Simulation summary

When the etch step (*O)2SiF2 + HF(g) → (*O)SiF3 + *OH (HF breaking the Si-O back bond; once the site has reacted with 1 HF) on SiO2 (amorphous, free surface OH: 1.4 nm⁻²) (central Si with r(Si–F) = 1.58, 1.58 Å and r(Si–O) = 1.59, 1.60 Å before reaction, scissile bond 1.60 Å, A_cell = 1.45 nm²) is calculated with RPBE//r2SCAN+rVV10 (remark: r2SCAN+rVV10 missed its lab check on barriers; one patch of a glass that a learned potential made; one site of one small amorphous model; the surface is metastable, as it has a lower form), the E(TS) − E(adsorbed reactants) is 0.84 eV, the ΔE‡ measured from the separated reactants is 0.85 eV and the ΔE‡_rev is 0.96 eV.
When the etch step (*Si)3SiH + HBr(g) → (*Si)3SiBr + H2(g) (HBr replacing H) on Si(111) whose top-layer Si atoms each carry one H (surface unit cell of 1.15 nm²) is calculated with HSE06-D3(BJ)//r2SCAN+rVV10 (remark: r2SCAN+rVV10 missed its lab check on barriers), the forward activation barrier starting from the adsorbed reactant is 1.24 eV, the energy of the TS referenced to the separated reactants is 1.04 eV, the reverse barrier from the adsorbed products is 2.08 eV and the effective activation energy Ea,eff (largest uphill climb from any state to a later one, desorption included) is 1.24 eV.